{"compound": "surface reaction MoCl4* + SiI3* → MoCl3* + SiClI3* on the Si-terminated (10-11) surface of hexagonal MoSi2", "method": "rev-vdW-DF2", "remark": "this method puts whole depositions too far uphill; the surface itself rearranges; an adsorbate has partly split", "ΔE of reaction with adsorbates at infinite separation [eV]": 0.41}
{"compound": "reaction AlH(Me-amd)* → Al(Me-amd)* + H* on Cu(111)", "system": "Me-amd: N,N'-dimethylacetamidinate", "method": "optB88-vdW//rev-vdW-DF2", "remark": "this method puts whole depositions too far uphill", "ΔE of reaction with adsorbates at infinite separation [eV]": -0.04}
{"compound": "*Al(CH2CHCH2)(C2H5)2 → *Al(C2H5)2 + *CH2CHCH2 on the Al-terminated (10-11) facet of Ni2Al3", "method": "rev-vdW-DF2", "remark": "this method puts whole depositions too far uphill", "ΔE of reaction with adsorbates at infinite separation [eV]": -0.43}
{"compound": "SiH(a) → H(a) + Si(a) dissociation step on the Pt(111) facet", "method": "r²SCAN+rVV10//rev-vdW-DF2", "remark": "not checked against measurements", "ΔE of reaction with adsorbates at infinite separation [eV]": 0.02}